Relaxed structures from a DFT study of Ga on As's site near the interface of HfO2 on GaAs(110)

They can include metastable forms and reference structures, such as a clean host or a free molecule. Learned potentials proposed many of the starting structures, and made any amorphous part.

A periodic cell (As95Ga97H8Hf78O156, charge +1, net moment 1 μB), relaxed in HSE06:
434
Lattice="11.3358 12.0234 0 -11.3358 12.0234 0 -0.0142 0.5917 27.5038" pbc="T T T"
As -4.289 12.137 0.001
As 7.049 12.137 -0.002
Ga -3.127 14.292 0.11
Ga 8.208 14.293 0.106
As -10.085 12.129 0.304
As 1.247 12.129 0.304
As -4.436 16.395 0.286
As 6.9 16.395 0.286
As 1.329 4.039 0.437
Ga -8.506 14.069 0.437
Ga 2.829 14.069 0.434
As 1.322 16.061 0.436
Ga -2.643 10.371 0.475
Ga 8.696 10.373 0.474
Ga -2.831 6.161 0.629
As 7.336 8.318 0.649
Ga -8.676 10.153 0.573
Ga 2.658 10.154 0.571
Ga -2.832 18.187 0.629
As 1.292 8.078 0.72
As -4.001 8.314 0.651
As 1.292 20.102 0.72
Ga 2.63 6.027 0.796
Ga 2.626 18.048 0.797
As -1.521 2.177 2.192
Ga -5.487 12.211 2.201
Ga 5.846 12.215 2.195
As -1.526 14.2 2.195
Ga 0.018 0.231 2.4
As -7.024 10.246 2.371
As 4.309 10.249 2.37
Ga 0.014 12.254 2.402
As -7.031 14.146 2.418
As 4.296 14.144 2.416
Ga -5.674 16.203 2.411
Ga 5.657 16.197 2.409
Ga -0.029 4.086 2.455
As 4.324 6.214 2.499
Ga -5.639 8.241 2.501
Ga 5.701 8.248 2.501
Ga -0.031 16.108 2.46
As 4.319 18.232 2.502
As -1.383 6.14 2.563
As -1.38 10.251 2.552
As -1.383 18.164 2.561
As -1.374 22.276 2.552
Ga -0.086 8.203 2.699
Ga -0.084 20.225 2.701
As 7.079 12.201 4.348
Ga -2.821 14.185 4.305
Ga 8.514 14.186 4.296
As 1.47 4.164 4.406
Ga -8.46 10.242 4.4
Ga 2.867 10.251 4.398
As -9.896 12.24 4.427
As -4.259 12.201 4.356
As 1.427 12.245 4.427
Ga -8.419 14.191 4.438
Ga 2.917 14.189 4.443
As -4.256 16.179 4.419
As 1.46 16.18 4.409
As 7.076 16.176 4.419
Ga -2.873 6.162 4.497
Ga 2.863 6.197 4.479
As -4.236 8.204 4.496
As 1.474 8.217 4.547
As 7.107 8.205 4.495
Ga -2.841 10.227 4.503
Ga 8.497 10.23 4.499
Ga -2.863 18.185 4.501
Ga 2.857 18.21 4.484
As 1.475 20.238 4.55
As -1.405 2.191 6.334
As -1.421 14.213 6.345
Ga 0.018 0.195 6.438
Ga 0.007 4.197 6.368
As -7.077 10.21 6.431
As 4.252 10.221 6.426
Ga -5.631 12.186 6.391
Ga 5.688 12.206 6.368
Ga -5.638 16.217 6.449
Ga 0.024 16.201 6.397
Ga 5.682 16.196 6.444
As -1.408 6.2 6.457
As 4.284 6.198 6.481
Ga -5.661 8.202 6.48
Ga 0.019 8.204 6.516
Ga 5.676 8.222 6.473
As -1.387 10.206 6.479
Ga 0.015 12.223 6.452
As -7.038 14.201 6.482
As 4.271 14.198 6.475
As -1.393 18.214 6.456
As 4.278 18.209 6.485
Ga 0.023 20.223 6.521
As -1.386 22.23 6.483
Ga 8.507 14.214 8.34
As 1.431 4.247 8.367
Ga -8.487 10.201 8.447
Ga 2.835 10.236 8.441
As -4.21 12.165 8.386
As 7.114 12.196 8.362
Ga -8.59 14.234 8.381
Ga -2.832 14.205 8.367
As 1.453 16.217 8.383
Ga -2.824 6.187 8.459
Ga 2.873 6.234 8.485
As -4.234 8.202 8.475
As 1.442 8.21 8.503
As 7.102 8.225 8.467
Ga -2.773 10.178 8.498
Ga 8.55 10.205 8.493
As -9.925 12.197 8.497
As 1.401 12.219 8.489
Ga 2.843 14.197 8.472
As -4.237 16.229 8.457
As 7.089 16.209 8.452
Ga -2.812 18.236 8.452
Ga 2.868 18.213 8.496
As 1.447 20.209 8.507
Ga -6.826 14.201 10.24
As -1.377 2.21 10.331
Ga 0.033 4.197 10.346
Ga 5.678 12.221 10.341
As -1.364 14.233 10.337
Ga 5.663 8.322 10.45
Ga -5.674 12.083 10.375
Ga 0.063 16.227 10.371
Ga 5.629 16.193 10.444
Ga -5.737 16.368 10.436
As -1.398 18.209 10.447
As -1.403 6.185 10.458
As 4.25 6.336 10.519
Ga 0.065 8.15 10.529
Ga -5.675 8.182 10.46
As -7.137 10.138 10.478
As -1.331 10.161 10.512
As 4.193 10.27 10.469
Ga 0.023 12.214 10.548
As 4.233 14.189 10.488
As 4.257 18.209 10.526
Ga 0.061 20.173 10.527
As -1.336 22.19 10.507
Ga 0 24.247 10.527
As -4.029 12.155 12.199
As 7.282 12.196 12.205
Ga -2.856 14.305 12.243
As 1.557 4.217 12.291
Ga 8.487 14.313 12.257
As 1.519 16.195 12.336
Ga -2.948 6.212 12.366
As -4.3 16.247 12.416
As 7.023 16.224 12.446
Ga -2.935 18.265 12.352
As -4.303 8.228 12.465
As 7.031 8.251 12.453
Ga -2.736 10.103 12.513
Ga 8.574 10.136 12.493
Ga -8.584 10.176 12.497
Ga 2.739 10.228 12.499
As 1.453 8.13 12.576
As 1.358 12.242 12.65
Ga 2.908 14.159 12.591
As 1.444 20.13 12.575
Ga 3.01 6.201 12.662
As -10.017 12.179 12.651
Ga 2.971 18.161 12.655
Ga -8.701 14.181 12.988
Ga -5.639 11.996 13.911
Ga 5.684 12.112 13.938
Ga 0.01 4.521 14.145
As -1.301 2.362 14.184
As -1.338 14.373 14.196
Ga -0.014 16.526 14.155
As -1.654 6.25 14.408
Ga -0.147 8.208 14.432
As -7.196 10.204 14.43
As 4.162 10.246 14.411
As -1.668 18.274 14.409
Ga -0.158 20.222 14.431
Ga -5.684 8.222 14.516
Ga 5.664 8.281 14.512
As -6.886 14.096 14.487
Ga 5.693 16.182 14.54
Ga -5.604 16.26 14.508
Ga -0.216 12.247 14.636
As 4.347 14.088 14.567
As -1.533 10.201 14.693
Ga 11.068 12.228 14.665
As -1.567 22.208 14.684
As 4.309 6.217 14.762
As 4.289 18.201 14.758
H -2.376 14.436 15.296
H 9.011 14.496 15.293
O 1.19 5.063 15.415
O 1.143 17.083 15.442
O -4.884 11.679 15.611
O 6.48 11.695 15.605
H -4.736 8.467 15.736
H 6.624 8.487 15.73
O -4.318 16.166 15.953
O 7.017 16.156 15.967
O 0.405 8.025 16.322
O 0.4 20.055 16.319
O 0.069 0.743 16.517
O 0.079 12.775 16.513
Hf -6.956 11.93 16.627
Hf 4.365 11.95 16.624
Hf -3.011 5.625 16.744
Hf -3.008 17.658 16.744
Hf 1.567 6.262 16.83
Hf 1.564 18.286 16.834
O -2.676 7.896 17.214
O -2.676 19.917 17.217
O -2.286 3.824 17.318
Hf -1.1 9.071 17.339
O -2.287 15.854 17.314
Hf -1.1 21.094 17.343
O -4.806 6.308 17.441
Hf -4.094 11.636 17.392
Hf 7.225 11.617 17.392
O -8.259 13.252 17.411
O -4.808 18.331 17.438
O -8.592 10.781 17.493
O 2.731 10.776 17.487
O -5.48 13.236 17.46
O 3.074 13.237 17.469
O 5.855 13.226 17.476
O 3.23 7.497 17.636
Hf -4.413 14.91 17.623
Hf 6.919 14.899 17.633
O 3.235 19.525 17.638
Hf -0.953 2.348 17.667
O 2.89 4.928 17.711
O 8.532 13.342 17.704
O -2.812 13.351 17.678
Hf -0.95 14.373 17.653
O 2.891 16.955 17.712
O -5.967 10.533 17.788
O 5.365 10.525 17.772
O -2.36 10.667 17.814
O 8.974 10.664 17.816
O -6.247 15.82 17.851
O 5.09 15.818 17.865
O 0.225 5.547 18.037
Hf 4.635 5.952 18.021
Hf 4.636 17.975 18.019
Hf -10.035 12.218 18.056
Hf 1.294 12.218 18.063
O 0.234 17.584 18.061
O 1.081 2.473 18.206
O 1.076 14.503 18.212
Hf -8.129 15.056 18.387
Hf 3.204 15.06 18.392
Hf -7.635 9.307 18.488
Hf 3.697 9.312 18.479
O -2.619 5.962 18.743
O 0.051 10.436 18.684
O -2.619 17.988 18.747
O 0.064 22.462 18.673
Hf -3.915 7.578 18.933
Hf -3.92 19.599 18.935
O -0.515 0.949 19.138
O -0.703 7.948 19.059
O -0.527 12.974 19.128
O -0.707 19.982 19.064
O -6.059 7.768 19.233
O 5.272 7.759 19.233
O -4.075 11.797 19.486
O 7.254 11.796 19.494
Hf -0.787 5.939 19.642
Hf -2.001 11.702 19.607
Hf 9.325 11.716 19.599
O -0.917 3.471 19.676
O -4.183 15.251 19.662
O 7.153 15.251 19.668
O -0.922 15.496 19.678
Hf -0.791 17.973 19.654
O 2.151 9.089 19.867
O -3.653 9.285 19.878
O 7.672 9.282 19.878
O 2.153 21.114 19.869
O -9.386 12.721 19.973
O 1.931 12.718 19.988
O -6.996 14.178 20.038
O 4.335 14.18 20.049
O -6.423 17.261 19.986
O 4.911 17.266 19.989
O 2.247 3.762 20.051
O 2.246 15.788 20.055
O -7.128 10.368 20.225
O 4.208 10.364 20.218
Hf 0.723 2.419 20.441
Hf 0.161 9.164 20.38
Hf 0.717 14.448 20.442
Hf 0.162 21.2 20.379
Hf -5.056 10.487 20.65
Hf 6.276 10.487 20.656
O -4.09 6.828 20.828
O -4.093 18.849 20.83
Hf -2.562 3.404 20.935
Hf -2.563 15.424 20.934
O 0.667 6.382 21.043
O -2.396 13.28 20.977
O 8.939 13.287 20.976
Hf -5.81 15.484 20.973
Hf 5.524 15.487 20.976
O -1.208 10.607 21.093
O 0.667 18.408 21.053
O -1.216 22.636 21.083
O -1.934 5.295 21.226
Hf -7.839 12.621 21.246
Hf 3.488 12.624 21.248
O -1.937 17.316 21.232
Hf 5.255 6.806 21.263
Hf 5.258 18.836 21.262
O 3.286 7.072 21.451
O 3.288 19.099 21.455
Hf 2.264 5.167 21.567
O -5.908 12.116 21.609
O 5.419 12.113 21.616
Hf 2.265 17.193 21.571
O -1.282 8.053 21.687
Hf 3.121 9.169 21.746
O -1.28 20.081 21.683
Hf -8.215 9.17 21.751
O -6.049 8.834 21.884
O 5.284 8.83 21.884
O 0.165 1.289 22.087
O 0.899 3.694 22.118
O 0.161 13.317 22.089
O 0.899 15.721 22.121
O -4.122 16.358 22.118
O 7.217 16.36 22.119
O 1.14 8.918 22.232
O -7.229 16.304 22.247
O 1.139 20.949 22.233
O -3.81 10.851 22.342
O 7.524 10.852 22.345
O 4.105 16.303 22.251
Hf -3.164 6.264 22.584
O -8.279 11.07 22.565
O 3.053 11.067 22.564
O -8.442 13.895 22.589
O 2.891 13.894 22.596
Hf -3.168 18.285 22.586
Hf -2.141 9.58 22.747
O -5.41 14.344 22.715
O 5.926 14.345 22.717
Hf -2.142 21.605 22.743
O -2.022 2.995 22.857
Hf -1.668 12.927 22.873
Hf 9.668 12.928 22.871
O -2.026 15.016 22.857
Hf 0.195 7.25 23.065
Hf 0.195 19.276 23.065
O -5.463 6.513 23.181
O -5.463 18.536 23.183
O -3.593 8.269 23.339
O -3.594 20.294 23.336
O 1.774 5.898 23.383
Hf -5.079 12.276 23.406
Hf 6.255 12.276 23.408
O 1.775 17.925 23.386
O -1.353 6.059 23.62
O -1.355 18.088 23.623
Hf 0.954 2.411 23.748
Hf 0.952 14.436 23.749
O -1.312 11.148 23.803
O -1.309 23.173 23.798
Hf -5.53 8.654 23.916
Hf 5.804 8.653 23.915
O -7.806 8.847 23.95
O 3.53 8.843 23.949
O -3.429 13.163 24.047
O 7.909 13.165 24.044
Hf -7.113 15.065 23.966
Hf 4.222 15.065 23.971
Hf -3.742 15.207 24.016
Hf 7.594 15.209 24.014
O -1.082 8.602 24.184
O -1.084 20.63 24.183
O -5.798 10.608 24.304
O 5.536 10.607 24.304
O -3.528 5.323 24.481
O -6.746 12.978 24.486
O 4.589 12.977 24.489
O -3.529 17.345 24.482
O -0.617 1.448 24.612
Hf -7.919 11.379 24.559
Hf 3.416 11.379 24.557
O -0.618 13.471 24.614
O -9.617 12.436 24.67
O 1.717 12.434 24.671
O 2.424 3.22 24.84
O 4.003 5.043 24.788
O 2.422 15.245 24.841
O 4.004 17.066 24.792
O 0.182 4.233 24.902
O 0.18 16.258 24.9
O -5.42 15.563 25.017
O 5.918 15.563 25.018
O 0.88 7.281 25.168
Hf -5.524 17.708 25.197
Hf 5.813 17.708 25.197
O 0.878 19.308 25.169
Hf 2.028 5.254 25.288
O 0.952 9.872 25.34
Hf 2.027 17.277 25.29
O 0.954 21.898 25.339
Hf -1.523 5.092 25.378
Hf -0.033 11.67 25.401
Hf -1.523 17.117 25.379
Hf -0.033 23.693 25.398
O -5.647 7.624 25.561
O 5.691 7.624 25.561
Hf 2.544 8.541 25.672
Hf 2.544 20.565 25.674
O -2.524 3.379 25.789
O -2.525 15.403 25.79
Hf -0.605 8.575 26.087
Hf -0.606 20.599 26.086
O -7.924 10.316 26.314
O 3.411 10.316 26.312
O 3.107 6.772 26.421
O 3.104 18.795 26.422
O -1.6 6.784 26.57
O -1.33 10.43 26.601
O -1.601 18.81 26.57
O -1.328 22.457 26.599
H -7.444 14.639 26.8
H 3.884 14.637 26.791
H -4.915 8.848 26.96
H 6.422 8.857 26.958

A periodic cell (As95Ga97H8Hf78O156), relaxed in HSE06:
434
Lattice="11.3358 12.0234 0 -11.3358 12.0234 0 -0.0142 0.5917 27.5038" pbc="T T T"
As -4.291 12.139 0.005
Ga -3.127 14.294 0.117
Ga 8.208 14.292 0.113
As -10.096 12.129 0.298
As 1.24 12.128 0.305
As -4.44 16.395 0.289
As 6.896 16.394 0.284
As 1.312 4.037 0.428
Ga -8.512 14.069 0.432
Ga 2.821 14.07 0.434
As 1.312 16.063 0.434
Ga -2.646 10.374 0.478
Ga 8.688 10.372 0.473
Ga -2.839 6.165 0.628
As -4.008 8.319 0.65
As 7.327 8.316 0.65
Ga -8.682 10.156 0.573
Ga 2.652 10.153 0.574
Ga -2.837 18.187 0.632
As 1.285 8.076 0.72
As 1.284 20.104 0.719
Ga 2.619 6.021 0.796
Ga 2.618 18.049 0.798
As -1.53 2.176 2.19
Ga -5.493 12.217 2.207
Ga 5.836 12.212 2.193
As -1.531 14.2 2.2
Ga 0.011 0.228 2.399
As 4.301 10.244 2.371
As -7.034 10.252 2.372
Ga 0.008 12.253 2.405
As -7.047 14.144 2.413
As 4.288 14.144 2.413
Ga -5.681 16.194 2.418
Ga 5.648 16.199 2.408
Ga -0.036 4.087 2.458
As 4.31 6.204 2.5
Ga -5.65 8.248 2.5
Ga 5.685 8.237 2.499
Ga -0.037 16.11 2.464
As 4.311 18.235 2.5
As -1.386 22.274 2.55
As -1.394 6.14 2.561
As -1.387 10.252 2.557
As -1.393 18.162 2.566
Ga -0.093 8.201 2.704
Ga -0.092 20.224 2.703
As 7.067 12.196 4.343
Ga -2.831 14.185 4.313
Ga 8.501 14.184 4.296
As 1.457 4.156 4.403
Ga 2.86 10.245 4.403
Ga -8.47 10.25 4.406
As -9.912 12.244 4.42
As -4.273 12.204 4.367
As 1.422 12.242 4.429
Ga 2.91 14.188 4.444
As -4.274 16.171 4.435
As 1.456 16.181 4.411
As 7.065 16.178 4.414
Ga -2.888 6.169 4.495
Ga 2.853 6.185 4.49
As -4.249 8.21 4.493
As 1.467 8.21 4.55
As 7.087 8.191 4.492
Ga -2.852 10.232 4.509
Ga 8.473 10.213 4.492
Ga -8.415 14.188 4.453
Ga -2.876 18.174 4.51
Ga 2.849 18.214 4.487
As 1.468 20.241 4.549
As -1.42 2.188 6.322
Ga -0.015 0.175 6.424
Ga -0.007 4.2 6.371
As -1.425 6.201 6.448
As -7.087 10.221 6.435
As 4.247 10.213 6.429
Ga -5.658 12.219 6.403
Ga 5.68 12.2 6.368
As -1.425 14.211 6.351
Ga 0.016 16.199 6.399
Ga 5.674 16.198 6.443
As 4.274 6.181 6.49
Ga -5.673 8.214 6.482
Ga 0.013 8.197 6.523
Ga 5.662 8.204 6.48
As -1.391 10.203 6.482
Ga 0.007 12.221 6.454
As -7.101 14.197 6.51
As 4.266 14.196 6.474
Ga -5.663 16.181 6.475
As -1.398 18.212 6.459
As 4.272 18.213 6.486
Ga 0.014 20.222 6.522
As -1.415 22.214 6.466
As 1.417 4.214 8.34
Ga 8.503 14.213 8.334
Ga 2.828 10.223 8.445
As -9.974 12.188 8.446
As -4.225 12.176 8.396
As 7.11 12.191 8.36
Ga -2.847 14.213 8.37
As 1.45 16.215 8.385
As 7.084 16.21 8.449
Ga -2.833 6.195 8.455
Ga 2.864 6.191 8.503
As -4.242 8.21 8.475
As 1.447 8.189 8.505
As 7.095 8.213 8.471
Ga -8.506 10.224 8.451
Ga -2.789 10.195 8.498
Ga 8.538 10.193 8.49
As 1.398 12.213 8.49
Ga -8.585 14.193 8.529
Ga 2.837 14.193 8.472
As -4.251 16.228 8.481
Ga -2.824 18.216 8.454
Ga 2.86 18.215 8.498
As 1.447 20.215 8.505
Ga -6.908 14.216 10.236
As -1.38 2.209 10.324
Ga 0.034 4.2 10.319
Ga 5.672 12.213 10.338
As -1.369 14.235 10.344
Ga -5.671 12.17 10.41
Ga 0.057 16.227 10.373
Ga 5.624 16.198 10.441
As -1.398 18.211 10.45
As -1.41 6.185 10.455
As 4.28 6.284 10.519
Ga 0.06 8.149 10.523
Ga -5.69 8.209 10.456
Ga 5.651 8.29 10.453
As -7.123 10.182 10.468
As -1.335 10.16 10.511
As 4.195 10.256 10.468
Ga 0.015 12.216 10.547
As 4.232 14.188 10.486
Ga -5.722 16.265 10.51
As 4.257 18.219 10.524
Ga 0.059 20.172 10.522
As -1.347 22.184 10.507
Ga -0.004 24.236 10.493
As -4.005 12.158 12.216
As 7.279 12.196 12.203
Ga 8.485 14.312 12.247
As 1.552 4.216 12.28
Ga -2.845 14.312 12.267
As 1.523 16.2 12.336
Ga -2.954 6.219 12.36
As 7.022 16.225 12.442
Ga -2.911 18.276 12.375
As -4.307 8.236 12.46
As 7.028 8.247 12.458
Ga -2.732 10.108 12.519
Ga 8.567 10.132 12.494
Ga -8.573 10.186 12.476
Ga 2.739 10.222 12.494
As -4.256 16.272 12.453
Ga 3.019 6.194 12.64
As 1.456 8.123 12.57
As -10.017 12.181 12.631
As 1.362 12.239 12.645
Ga 2.907 14.16 12.588
As 1.452 20.14 12.57
Ga 2.973 18.168 12.653
Ga -8.697 14.181 12.977
Ga -5.633 12.009 13.908
Ga 5.681 12.111 13.935
Ga 0.008 4.519 14.134
As -1.304 2.36 14.178
As -1.311 14.374 14.214
Ga 0 16.531 14.163
As -1.655 6.251 14.403
Ga -0.138 8.204 14.429
As -7.196 10.215 14.424
As 4.159 10.245 14.411
As -1.643 18.287 14.429
Ga -0.138 20.232 14.434
Ga -5.683 8.235 14.512
Ga 5.66 8.274 14.514
As -6.889 14.098 14.498
Ga 5.694 16.185 14.535
Ga -5.595 16.259 14.508
Ga -0.201 12.241 14.634
Ga 11.079 12.23 14.648
As 4.346 14.089 14.568
As -1.52 10.196 14.699
As -1.558 22.211 14.685
As 4.301 6.211 14.761
As 4.294 18.206 14.759
H -2.348 14.433 15.317
H 9.007 14.484 15.288
O 1.175 5.048 15.422
O 1.164 17.084 15.447
O -4.882 11.682 15.614
O 6.478 11.695 15.604
H -4.736 8.474 15.735
H 6.615 8.484 15.735
O -4.313 16.168 15.967
O 7.019 16.157 15.967
O 0.412 8.017 16.323
O 0.418 20.066 16.329
O 0.075 0.746 16.512
O 0.087 12.765 16.52
Hf -6.953 11.935 16.62
Hf 4.368 11.949 16.62
Hf -3.007 5.623 16.738
Hf -3.001 17.655 16.745
Hf 1.574 6.256 16.822
Hf 1.571 18.293 16.836
O -2.671 7.898 17.214
O -2.672 19.923 17.223
O -2.279 3.825 17.312
Hf -1.094 9.072 17.333
O -2.279 15.852 17.32
Hf -1.095 21.099 17.34
O -4.8 6.309 17.441
Hf -4.095 11.631 17.393
Hf 7.227 11.618 17.39
O -8.255 13.252 17.416
O -4.802 18.335 17.442
O -8.59 10.783 17.491
O 2.735 10.775 17.486
O -5.475 13.236 17.465
O 3.08 13.235 17.474
O 5.86 13.228 17.474
O 3.236 7.497 17.639
Hf -0.944 14.368 17.646
Hf -4.408 14.908 17.628
Hf 6.922 14.9 17.63
O 3.242 19.528 17.64
Hf -0.949 2.346 17.657
O 2.898 4.926 17.707
O -2.805 13.346 17.687
O 8.535 13.344 17.701
O 2.894 16.96 17.721
O -5.965 10.533 17.787
O 5.368 10.527 17.773
O -2.358 10.664 17.818
O 8.976 10.666 17.817
O -6.24 15.819 17.86
O 5.093 15.819 17.865
O 0.241 5.55 18.046
Hf 4.641 5.953 18.018
Hf 4.64 17.978 18.016
Hf -10.033 12.222 18.053
Hf 1.301 12.215 18.065
O 0.238 17.588 18.061
O 1.085 2.475 18.205
O 1.081 14.505 18.212
Hf -8.123 15.056 18.386
Hf 3.207 15.063 18.392
Hf -7.632 9.313 18.485
Hf 3.702 9.311 18.479
O -2.612 5.961 18.739
O 0.056 10.436 18.682
O -2.615 17.989 18.749
O 0.064 22.466 18.674
Hf -3.909 7.576 18.93
Hf -3.914 19.601 18.934
O -0.512 0.952 19.134
O -0.702 7.949 19.059
O -0.521 12.977 19.13
O -0.702 19.984 19.065
O -6.054 7.767 19.234
O 5.277 7.763 19.235
O -4.073 11.797 19.49
O 7.256 11.797 19.493
Hf -0.782 5.94 19.641
Hf -1.998 11.707 19.603
Hf 9.329 11.717 19.596
O -0.914 3.474 19.674
O -4.179 15.252 19.666
O 7.156 15.253 19.666
O -0.917 15.499 19.681
Hf -0.787 17.974 19.653
O 2.153 9.09 19.867
O -3.654 9.282 19.881
O 7.676 9.283 19.884
O 2.154 21.117 19.869
O -9.385 12.722 19.972
O 1.934 12.718 19.991
O -6.992 14.178 20.042
O 4.339 14.181 20.05
O -6.422 17.263 19.989
O 4.915 17.266 19.99
O 2.252 3.763 20.05
O 2.25 15.787 20.058
O -7.125 10.368 20.224
O 4.21 10.365 20.218
Hf 0.725 2.421 20.436
Hf 0.162 9.166 20.378
Hf 0.72 14.449 20.441
Hf 0.163 21.203 20.378
Hf -5.054 10.487 20.652
Hf 6.279 10.489 20.654
O -4.086 6.826 20.827
O -4.09 18.85 20.831
Hf -2.558 3.405 20.933
Hf -2.558 15.427 20.935
O 0.669 6.384 21.045
O -2.394 13.283 20.977
O 8.941 13.288 20.973
Hf -5.808 15.486 20.975
Hf 5.528 15.488 20.976
O -1.209 10.608 21.089
O 0.67 18.407 21.055
O -1.214 22.64 21.084
O -1.931 5.295 21.226
Hf -7.839 12.622 21.245
Hf 3.491 12.626 21.249
O -1.935 17.318 21.234
Hf 5.258 6.811 21.261
Hf 5.262 18.838 21.258
O 3.289 7.074 21.453
O 3.291 19.098 21.453
Hf 2.267 5.168 21.567
O -5.908 12.115 21.612
O 5.421 12.113 21.617
Hf 2.268 17.193 21.572
O -1.282 8.054 21.686
Hf -8.214 9.17 21.749
Hf 3.122 9.17 21.746
O -1.278 20.083 21.683
O -6.048 8.835 21.885
O 5.284 8.833 21.885
O 0.166 1.291 22.082
O 0.9 3.696 22.114
O 0.162 13.318 22.089
O 0.901 15.722 22.121
O -4.12 16.359 22.121
O 7.22 16.36 22.119
O 1.141 8.92 22.232
O -7.229 16.303 22.249
O 1.141 20.948 22.232
O -3.809 10.853 22.343
O 7.525 10.854 22.345
O 4.107 16.302 22.253
Hf -3.162 6.263 22.583
O -8.279 11.07 22.563
O 3.054 11.068 22.563
O -8.442 13.894 22.589
O 2.892 13.895 22.597
Hf -3.168 18.285 22.588
Hf -2.14 9.581 22.745
O -5.409 14.343 22.716
O 5.928 14.344 22.716
Hf -2.142 21.605 22.742
O -2.02 2.993 22.855
Hf -1.667 12.927 22.872
Hf 9.67 12.927 22.866
O -2.023 15.017 22.858
Hf 0.196 7.251 23.065
Hf 0.195 19.277 23.065
O -5.461 6.513 23.179
O -5.462 18.536 23.182
O -3.593 8.271 23.338
O -3.594 20.295 23.337
O 1.776 5.899 23.382
Hf -5.079 12.276 23.407
Hf 6.257 12.276 23.409
O 1.778 17.926 23.387
O -1.352 6.061 23.621
O -1.354 18.088 23.625
Hf 0.953 2.413 23.744
Hf 0.952 14.437 23.749
O -1.311 11.149 23.801
O -1.31 23.172 23.796
Hf -5.531 8.652 23.916
Hf 5.803 8.652 23.916
O -7.807 8.848 23.951
O 3.528 8.848 23.951
O -3.427 13.163 24.046
O 7.911 13.164 24.042
Hf -7.113 15.064 23.968
Hf 4.223 15.064 23.971
Hf -3.739 15.208 24.019
Hf 7.598 15.208 24.015
O -1.082 8.604 24.182
O -1.083 20.63 24.181
O -5.797 10.607 24.305
O 5.538 10.607 24.306
O -3.526 5.323 24.48
O -6.747 12.976 24.486
O 4.589 12.976 24.488
O -3.529 17.346 24.484
O -0.617 1.448 24.607
Hf -7.92 11.377 24.558
Hf 3.416 11.376 24.557
O -0.618 13.471 24.614
O -9.618 12.434 24.667
O 1.718 12.433 24.672
O 2.422 3.221 24.834
O 4.004 5.041 24.792
O 2.422 15.246 24.839
O 4.005 17.065 24.795
O 0.181 4.232 24.894
O 0.18 16.258 24.898
O -5.418 15.562 25.017
O 5.92 15.562 25.016
O 0.878 7.281 25.167
Hf -5.523 17.706 25.201
Hf 5.816 17.706 25.198
O 0.876 19.307 25.169
Hf 2.027 5.253 25.288
O 0.951 9.873 25.339
Hf 2.028 17.277 25.291
O 0.951 21.898 25.337
Hf -1.521 5.092 25.38
Hf -0.033 11.67 25.403
Hf -1.522 17.117 25.382
Hf -0.034 23.694 25.398
O -5.647 7.621 25.56
O 5.687 7.622 25.561
Hf 2.541 8.541 25.676
Hf 2.54 20.565 25.676
O -2.522 3.379 25.788
O -2.523 15.403 25.791
Hf -0.609 8.576 26.088
Hf -0.61 20.6 26.086
O -7.927 10.317 26.314
O 3.408 10.316 26.314
O 3.103 6.771 26.421
O 3.101 18.796 26.422
O -1.605 6.787 26.567
O -1.332 10.43 26.599
O -1.605 18.812 26.57
O -1.334 22.456 26.595
H -7.46 14.638 26.784
H 3.874 14.638 26.788
H -4.919 8.861 26.956
H 6.416 8.854 26.956
As 7.029 12.73 27.498
